Calculated properties

formula & symmetry & case & method & remark & result \\
\hline
TiS & P63/mmc & -2.4% uniaxial strain along [1-100] & vdW-DF2 & - & density of electronic states g(E) within roughly 0.2 eV on either side of the Fermi level 0.771 states/eV per atom; mean Fermi speed 2.357 10⁵ m/s; strain energy 2.945 meV atom⁻¹; uniaxial tensile stress (negative in compression) -2.800 GPa \\
Ni4W & I4/mmm & on the lattice of WRh4 & GGA-PBEsol & without LO-TO splitting & ω_max(Γ) 156 1/cm \\
C2GeSi5 & P3m1 & - & r²SCAN & - & density of electronic states g(E) within roughly 0.2 eV on either side of the Fermi level 0.125 states/eV per atom \\
CaZnAsF & P4/nmm & - & GGA-PBEsol & without LO-TO splitting & ω_max(Γ) 308 1/cm \\